At the r²SCAN level, w-AgI with a 180° domain wall on (10-10) (IDB* zigzag inversion domain boundary, +3% biaxial strain perpendicular to the c axis) (remark: not checked against measurements; the functionals may have ended in unlike forms of the wall) shows a domain wall energy per unit area of 25.8 mJ/m². According to r2SCAN+rVV10, an (010)-oriented 180° domain boundary in polar orthorhombic ZrO2, space group Pca2_1 (wall model: tetragonal pattern reversed, polar layers in register (local Pbca symmetry), ε_biaxial = -3% across the polar axis) (remark: not checked against measurements) has a domain wall energy per unit area of -80.8 mJ/m², a barrier for the whole wall to move one step, with oxygen staying in its cation tetrahedron of 364.3 mJ/m², a lattice depinning field of a rigid domain wall at 0 K for the path keeping oxygen in its cation tetrahedron of 20 MV/cm and a cross-wall polarization change (O staying in its cation tetrahedron) of 128.5 μC/cm². At the HSE06 on r2SCAN+rVV10 geometries level, an (010)-oriented 180° domain boundary in polar orthorhombic Hf0.929Si0.071O2, space group Pca2_1 (tetragonal pattern in antiphase across the wall, in-register polar layers, local Pbca (space group 61) arrangement, 168-site random-alloy model, one configuration only) (remark: not checked against measurements) shows a domain wall energy per unit area of 35 mJ/m². At the HSE06 on r2SCAN+rVV10 geometries level, an (010)-oriented 180° domain boundary in polar orthorhombic Hf0.625Zr0.375O2, space group Pca2_1 (tetragonal pattern in antiphase across the wall, in-register polar layers, local Pbca (space group 61) arrangement, 168-site random-alloy model, one configuration only) (remark: not checked against measurements) shows a domain wall energy per unit area of -14 mJ/m².